When the reaction O-SiH2(NMe2)* + NH3 → O-SiH2(NH2)* + HNMe2 (co-reactant's ligand exchange; following O-H* + SiH2(NMe2)2 → O-SiH2(NMe2)* + HNMe2; the grafted Si is bonded to one O of the surface) on α-cristobalite SiO2(101) with 4.9 single silanols per nm² (1.63 nm² cell) is calculated with transition-state theory on rev-vdW-DF2//r2SCAN+rVV10 (remark: r2SCAN+rVV10 missed its lab check on barriers; a higher saddle may lie on the way), the common logarithm of the reaction rate in s⁻¹ per open site under 1 Torr of reactant gas at 100 °C is -2.3, the common logarithm of the reaction rate in s⁻¹ per open site under 1 Torr of reactant gas at 200 °C is -1.8, the common logarithm of the reaction rate in s⁻¹ per open site under 1 Torr of reactant gas at 300 °C is -1.4, the common logarithm of the reaction rate in s⁻¹ per open site under 1 Torr of reactant gas at 400 °C is -1.2, the log10(k/s⁻¹) from the adsorbed state at 100 °C is 0.5 and the log10(k/s⁻¹) from the adsorbed state at 200 °C is 2.6.